formula  space group  system  method  remark  highest phonon wavenumber at q = 0 (without LO–TO splitting) [1/cm]
ordered AlSb0.75As0.25  R-3m  under 6 GPa pressure  PBEsol  without LO-TO splitting  310